Calculated properties

## Ba2ZrS4 in I4/mmm, under biaxial strain of +1% in the (001) plane, other dimensions fixed
DFT-LDA results
remark: without LO-TO splitting
maximum zone-center phonon frequency (no LO-TO splitting): 367 1/cm

## ordered Sn0.5Ge0.25Si0.25 in P-4m2, under 4.5 GPa pressure
PET-MAD-S 1.6 (machine-learned potential) results
remark: without LO-TO splitting
maximum zone-center phonon frequency (no LO-TO splitting): 359 1/cm

## ordered CdSe0.5Te0.5 in P3m1, biaxially strained by -3% in the (0001) plane
bond-order (force field) results
remark: without LO-TO splitting
maximum zone-center phonon frequency (no LO-TO splitting): 222 1/cm

## FePdAgIn in F-43m
DFT (PBEsol) results
remark: without LO-TO splitting
maximum zone-center phonon frequency (no LO-TO splitting): 173 1/cm